DFT results

Crystal	Symmetry	System	Method	Remark	Result
LuDyO3	Ia-3	random mixed crystal	r²SCAN	-	mean nearest-neighbour Lu–O distance 2.24 angstrom; mean nearest-neighbour Dy–O distance 2.27 angstrom
4H-SnS2	P63mc	P on S's site, site 2a at 0 0 0.12	r²SCAN+rVV10 with HSE06 band edges	further charges may be stable	number of singly occupied orbitals in the +3 charge state 0.00; number of singly occupied orbitals in the 0 charge state 1; number of singly occupied orbitals in the -1 charge state 0.00